DFT results

Formula, Symmetry, System, Functional, Remark, Result, expt.
BiFeO3, P4mm, +1.6% biaxial strain in the (001) plane, mBJ, -, total magnetic moment per atom 0.0 μ_B/atom, "BiFeO3 (perovskite): saturation moment per atom 0.01 μB (in a saturating field, 5 K, weak ferromagnetism of canted antiferromagnet, epitaxial film, SQUID magnetometry)"
niobium monophosphide, P6̄m2, constrained to the WP lattice, PET-OMAD-S (machine-learned potential), -, elastic stiffness c44 239.3 GPa; νH 0.299; longitudinal sound velocity vl (polycrystalline) 7.661 km s⁻¹; aggregate shear-wave velocity VS 4.104 km s⁻¹; Debye temperature from elastic constants 563.0 K, -
MgAl2CGe, P3m1, at 4.5 GPa, DFT (PBEsol), -, calculated energy band gap 0.0 eV, -
ordered InP₀.₅Sb₀.₅, P3m1, -, WC, -, heat of formation -0.1 eV atom⁻¹, -
chromium disulfide, Fd3̄m, NM calculation, DFT (PBEsol), -, calculated energy band gap 0.0 eV, -
ordered In₀.₇₅Ga₀.₂₅P, Pmm2, "(001) biaxial strain, ε = +3%", PBE+D3(BJ), -, average electron effective mass 0.06 m_e, -
LuAgZnP2, P3m1, +2% uniaxial strain along [0001], GW (G0W0@PBE), doubtful, calculated Eg^dir 1.056 eV, -
SnSSe, Cm, "(001) biaxial strain, ε = +1%", DFT (LDA), -, directionally averaged hole effective mass (harmonic mean) 0.430 m_e, -